Computed values

Calculations on the band of the Mo-O stretch of O bonded to Mo and Si (mixed with the Si-O stretch of O bonded to Mo and Si; one mode per cell) at the reacting site before the step O-MoCl4* + NH3 → O-MoCl3(NH2)* + HCl (earlier: MoCl5 binds at O-H and loses Cl as HCl) on α-cristobalite SiO<sub>2</sub>(101) with a single-silanol density of 4.9 nm⁻² (cell covering 1.6 square nanometres) with rev-vdW-DF2 yield a mean bond length ⟨r⟩ of the stretching bonds of 1.803 Å. With r2SCAN+rVV10, we obtain for the band of the O-H stretch of OH bonded to Hf and Si (one mode per cell) at the reacting site after the step O-H* + HfCl4 → O-HfCl3* + HCl on Si(100)-2×1 saturated with one OH and one H per dimer (OH groups aligned on one side of the row) (cell covering 1.2 square nanometres) (remark: the product may have lower forms) a mean bond length ⟨r⟩ of the stretching bonds of 0.969 Å and a Cartesian force constant of the bonded pair projected onto the bond axis of 46.3 eV/Å².